[LDA (VWN)] HfZrTi6N8 (space group Fmmm): mean density of states in a window of roughly ±0.4 eV centred on E_F = 0.407 states/eV per atom
[BEEF-vdW] Sn3VSe3Te5 (space group P3m1): mean density of states in a window of roughly ±0.4 eV centred on E_F = 0.604 states/eV per atom, spin polarization near the Fermi level = 19.82 %, largest local spin magnetic moment μ_spin = 1.781 μ_B
[MS-B86bl] Pd2B (space group I4/mcm): mean density of states in a window of roughly ±0.4 eV centred on E_F = 0.377 states/eV per atom
[DFT-HSE06] trigonal CoPt2Ni9 (space group #164), -0.5% biaxial strain in the (0001) plane: mean density of states in a window of roughly ±0.4 eV centred on E_F = 0.298 states/eV per atom, spin polarization near the Fermi level = -37.97 %, largest local spin magnetic moment μ_spin = 2.087 μ_B